First-principles data

KIrS$_{2}$ [No. 166] by MACE-MPA-0 (machine-learned potential) → elastic constant C$_{44}$ 26.31 GPa, VRH Poisson's ratio 0.271, polycrystalline P-wave velocity 4.386 km/s, shear sound speed (polycrystalline) 2.457 km/s, Θ$_{D}$ (elastic) 296.2 K
ZnVO$_{3}$ [No. 148] by PET-OMat-S (machine-learned potential) → elastic constant C$_{44}$ 37.39 GPa, VRH Poisson's ratio 0.358, polycrystalline P-wave velocity 6.649 km/s, shear sound speed (polycrystalline) 3.125 km/s, Θ$_{D}$ (elastic) 476.5 K
Cr$_{2}$Ir$_{3}$Zn [No. 123] by MACE-MPA-0 (machine-learned potential) → elastic constant C$_{44}$ 131.8 GPa, VRH Poisson's ratio 0.278, polycrystalline P-wave velocity 5.307 km/s, shear sound speed (polycrystalline) 2.944 km/s, Θ$_{D}$ (elastic) 409.6 K
MgBeSe$_{2}$ [No. 122] by PET-OMat-S (machine-learned potential) → elastic constant C$_{44}$ 38.26 GPa, VRH Poisson's ratio 0.288, polycrystalline P-wave velocity 5.080 km/s, shear sound speed (polycrystalline) 2.772 km/s, Θ$_{D}$ (elastic) 330.0 K
Sc$_{3}$Cu$_{2}$Ag$_{3}$ [No. 189] by DFT (r2SCAN) → elastic constant C$_{44}$ 36.70 GPa, VRH Poisson's ratio 0.321, polycrystalline P-wave velocity 4.571 km/s, shear sound speed (polycrystalline) 2.347 km/s, Θ$_{D}$ (elastic) 298.8 K
Mn3PtPd2 [P4/mmm] by PET-OMat-S (machine-learned potential) (remark: not the ground state) → elastic constant C$_{44}$ 82.02 GPa, VRH Poisson's ratio 0.332, polycrystalline P-wave velocity 4.160 km/s, shear sound speed (polycrystalline) 2.088 km/s, Θ$_{D}$ (elastic) 281.8 K
C$_{6}$H$_{18}$B$_{3}$Cl$_{6}$N$_{3}$Pb$_{3}$ [No. 161] by SevenNet-0+D3(BJ) (machine-learned potential) → elastic constant C$_{44}$ 3.67 GPa, VRH Poisson's ratio 0.325
In4GaSb5 [R-3m] by MACE-MPA-0 (machine-learned potential) → elastic constant C$_{44}$ 32.13 GPa, VRH Poisson's ratio 0.328, polycrystalline P-wave velocity 3.213 km/s, shear sound speed (polycrystalline) 1.626 km/s, Θ$_{D}$ (elastic) 179.4 K
ZrVCu$_{2}$Ge$_{4}$ [No. 99] by PET-OMat-S (machine-learned potential) → elastic constant C$_{44}$ 75.76 GPa, VRH Poisson's ratio 0.282, polycrystalline P-wave velocity 5.192 km/s, shear sound speed (polycrystalline) 2.860 km/s, Θ$_{D}$ (elastic) 381.1 K
Pt4GeS5 [R-3m] by PET-OMat-S (machine-learned potential) → elastic constant C$_{44}$ 52.09 GPa, VRH Poisson's ratio 0.377, polycrystalline P-wave velocity 3.897 km/s, shear sound speed (polycrystalline) 1.732 km/s, Θ$_{D}$ (elastic) 228.4 K
HfSiSe [P4/nmm] by PET-MAD-S 1.6 (machine-learned potential) → elastic constant C$_{44}$ 75.03 GPa, VRH Poisson's ratio 0.209, polycrystalline P-wave velocity 4.374 km/s, shear sound speed (polycrystalline) 2.652 km/s, Θ$_{D}$ (elastic) 330.2 K
Ag$_{2}$AuSn [No. 123] by MACE-MPA-0 (machine-learned potential) → elastic constant C$_{44}$ 9.66 GPa, VRH Poisson's ratio 0.425, polycrystalline P-wave velocity 2.812 km/s, shear sound speed (polycrystalline) 1.016 km/s, Θ$_{D}$ (elastic) 127.4 K